Simulation summary

| Crystal | Symmetry | Case | Functional | Result |
|---|---|---|---|---|
| Cd2YSnN | P4/mmm | - | DFT-PBEsol | min. optical phonon freq. at Γ (imag. as negative) -33.16 1/cm |
| RbAu2PS4 | I222 | - | DFT-PBEsol | min. optical phonon freq. at Γ (imag. as negative) 19.79 1/cm; relative permittivity εr (electronic contribution, averaged over directions) 5.819; isotropically averaged refractive index n(λ → ∞) 2.412 |
| CdZnHg2STe3 | Amm2 | -1.6% biaxial strain in the (001) plane | DFT (r2SCAN) | min. optical phonon freq. at Γ (imag. as negative) 17.95 1/cm |
| KIrSe2 | P-3m1 | - | GAM | min. optical phonon freq. at Γ (imag. as negative) 88.28 1/cm |